With r2SCAN with HSE06 band edges, we obtain for W_{Zn} in cubic zinc sulfide (remark: spin-orbit coupling matters here, and is left out; less sure for a partly filled d or f shell; the host's gap may be too narrow) a (2+/+) thermodynamic transition level above the valence band edge of 1.59 eV, a (2+/+) thermodynamic transition level below the conduction band edge of 1.79 eV, a (+/0) thermodynamic transition level above the valence band edge of 2.35 eV and a (+/0) thermodynamic transition level below the conduction band edge of 1.03 eV.
With rev-vdW-DF2, we obtain for TaI5* + Al* → TaI4* + AlI* at the Al-terminated (110) facet of Al3Ta with 17.2 Al per nm² already preadsorbed (cell cross-section 1.4 nm^2) (remark: close to its periodic image, so may depend on the cell's size; the barrier may be too low, as DFT didn't follow the whole path; DFT didn't follow the whole path) a Ta-I separation at the saddle point for the dissociating bond of 2.81 Å, a TS I···Al distance (bond formation) of 3.68 Å, a ν‡ (magnitude of the imaginary frequency, fixed slab) of 13 1/cm, a q_Bader(ads) at the TS of -1.45 e and a ZPE difference between transition state and initial state of -0.01 eV.